We ran r2SCAN+rVV10 on F2 on aminated m-HfO2(001) (3.8 bridging NH2 and 3.8 bridging OH per nm²) (coverage 0.95 per nm², intact) (remark: not checked against measurements; the surface is metastable, as it has a lower form; at best metastable, as a reacted form is lower in r2SCAN+rVV10) and found that its E_ad (negative values indicate attraction to the surface) is -0.40 eV.